Calculated properties

Q: What does HSE06 give for the (010) surface of CaBi2O4 (Fdd2) (14.9 Å film)?
A: The electron affinity χ is 2.29 eV.

Q: What does r2SCAN give for W on the vanadium site (W_V) in cubic ZrV2O7 (Pa-3) (1 in 8)?
A: The unit-cell parameter a is 8.957 Å, the average distance from the dopant site to its 4 nearest neighbors is 1.779 Å and the relative change in volume per atom is 1.001 %.

Task: estimate the AM05 result for a neutral vacant Cr site (Va_Cr) in CrAsSe (Pca2_1) (24-atom cell).
Answer: total magnetic moment per cell 18 Bohr magnetons and max. atomic spin moment m_s 2.967 Bohr magnetons

Task: estimate the OFR2 result for a neutral vacant Cd site (Va_Cd) (site 1 of 2) in Mg2Cd3S5 (Imm2) (30-atom cell) (remark: doubtful: the moment doesn't fit the electron count, so bands are partly filled on this k-mesh).
Answer: total magnetic moment per cell 1.667 Bohr magnetons and max. atomic spin moment m_s 0.242 Bohr magnetons

Q: What does vdW-DF give for a sheet of InSnCrF6 (P3) (1 layer)?
A: The net spin moment is 0.33 μB per atom.

Task: estimate the PBEsol+DMFT result for a (100) film of Ir3Co (about 8 Å thick).
Answer: computed VBM–CBM gap 0.00 eV

Task: estimate the r2SCAN result for Cd6Hg4Zn2SbSe11 (Cm) (remark: doubtful: the moment doesn't fit the electron count, so bands are partly filled on this k-mesh).
Answer: max. atomic spin moment m_s 0.208 Bohr magnetons

Task: estimate the PBEsol result for Li2Pb2S3 (C2/m).
Answer: E_form -0.87 eV atom⁻¹

Task: estimate the PBEsol result for Au5CuSn6 (P-31m).
Answer: E_form -0.18 eV atom⁻¹

Task: estimate the PBEsol result for the (11-20) surface of CdZn2S3 (R3m) (3.9 Å film).
Answer: surface energy 0.36 J/m^2

Task: estimate the PBEsol result for Cd on the Pd site (Cd_Pd) in Y3Ir2Pd (C2/m) (1 in 4).
Answer: density of states within about 0.4 eV of the Fermi energy 0.493 states/eV per atom

Q: What does r2SCAN give for S substituting for P (6-fold site) in CsRbAuP (Amm2) (1 in 8) (remark: doubtful)?
A: The ΔE_sub is -0.23 eV.

Task: estimate the HSEsol result for Pd (Fm-3m).
Answer: density of states within about 0.4 eV of the Fermi energy 1.343 states/eV per atom

Q: What does vdW-DF2 give for a neutral Sb-on-Ga antisite defect (Sb_Ga) (next to 2 P and 2 Sb) in In3Ga3P2Sb4 (Cm) (36-atom cell, from the pure elements) (remark: doubtful: it includes the strain energy of another functional's geometry)?
A: The ΔE_f is 1.42 eV.

Task: estimate the r2SCAN result for the (11-20) surface of Ag2CuAl2 (R3m) (7.1 Å film).
Answer: density of states within about 0.2 eV of the Fermi energy 0.334 states/eV per atom

Task: estimate the PBEsol result for the (110) surface of Rb2KCoH6 (Fm-3m) (5.9 Å film).
Answer: electron affinity χ 1.31 eV

Q: What does PBEsol give for Se on the I site (Se_I) in a sheet of RhClI2 (1 in 16)?
A: The electron affinity χ is 5.12 eV.

Task: estimate the LDA result for AgGa2Se4 (I-4).
Answer: density of states within about 0.4 eV of the Fermi energy 0.622 states/eV per atom

Task: estimate the HSE06 result for the (001) surface of Pb3S2I2 (C2/m) (16.2 Å film).
Answer: average nearest-neighbor distance 2.892 Å, distance between the top and bottom atomic planes of the slab 14.38 Å and separation of the closest pair of atoms 2.678 Å

Q: What does GAM give for ScTl2BiS4 (P2/m)?
A: The computed widest band gap in the vicinity of the Fermi level is 0.964 eV and the computed occupied-unoccupied gap is 0.964 eV.

Task: estimate the LDA result for Pb7S3Se4 (Cm).
Answer: computed widest band gap in the vicinity of the Fermi level 0.258 eV and computed occupied-unoccupied gap 0.258 eV

Q: What does HSE06 give for the (010) surface of HfMoN2 (Pnma) (6.0 Å film) (remark: doubtful: it includes the strain energy of another functional's geometry)?
A: The surface energy is 2.44 J/m^2.

Task: estimate the HSE06+D3 result for a 2D sheet of ScPoBr (Pmmn) (1 layer).
Answer: cleavage energy E_cl 0.18 J/m^2

Task: estimate the HSE06 result for the (100) surface of ScPd5Ag2 (I4/mmm) (4.0 Å film) (remark: doubtful: it includes the strain energy of another functional's geometry).
Answer: surface energy 1.35 J/m^2